Computed values

According to DFT (LDA), monoclinic (P21/c) HfO2 with Al on 12.5% of the cation sites and compensating vacancies on 3.12% of the O sites, with the dopants clustered on neighbouring sites (stress-free, Hf28Al4O62 cell) (remark: not checked against measurements) has a relative energy with respect to the ferroelectric Pca2_1 phase of -41.1 meV per formula unit. According to DFT (LDA), tetragonal (P42/nmc) Hf0.5Zr0.5O2 with La on 12.5% of the cation sites, Ti on 6.25% of the cation sites and compensating vacancies on 3.12% of the O sites (stress-free, one quasi-random Hf13Zr13La4Ti2O62 cell) (remark: the same calculation in r2SCAN+rVV10 missed its lab check; the tetragonal cell is distorted, and is tetragonal only on average) has a relative energy with respect to the ferroelectric Pca2_1 phase of -40.4 meV per formula unit. According to HSE06 on r2SCAN+rVV10 geometries, antipolar orthorhombic Pbca Hf0.5Zr0.5O2 with a beryllium cation fraction of 3.12% and a compensating oxygen-vacancy concentration of 1.56% of O sites (stress-free, one quasi-random Zr16Hf15BeO63 cell) (remark: not checked against measurements) has a relative energy with respect to the ferroelectric Pca2_1 phase of 0.6 meV per formula unit. According to r2SCAN+rVV10, gallium and niobium co-doped ZrO2, antipolar orthorhombic phase (Pbca), at 6.25% and 6.25% of cation sites, respectively (stress-free, one quasi-random Zr28Ga2Nb2O64 cell) (remark: not checked against measurements) has a relative energy with respect to the ferroelectric Pca2_1 phase of 4.3 meV per formula unit.